Computed values

Σ11(332) grain boundary in W with Si at interstitial site 2 and O at interstitial site 3 by r²SCAN → excess volume 1.01 Å, specific resistance 1.434 fΩ m²
a Σ3(111) grain boundary in W with S in hole 1 by r²SCAN → excess volume 0.912 Å, specific resistance 1.721 fΩ m²